Ba₂Pt₃AgGe₄ [P-4m2, No. 115] / r2SCAN / Ba 5d contribution to N(E_F) in states per eV per Ba atom 0.50 / Pt 5d contribution to N(E_F) in states per eV per Pt atom 0.32 / Ag 4d contribution to N(E_F) in states per eV per Ag atom 0.11 / Ge 4s contribution to N(E_F) in states per eV per Ge atom 0.042 / Ge 4p contribution to N(E_F) in states per eV per Ge atom 0.58
GdPdHg [P-62m, No. 189] / r2SCAN / C11 133 GPa / C12 84.6 GPa / C13 79.3 GPa / C33 101 GPa / C44 36.8 GPa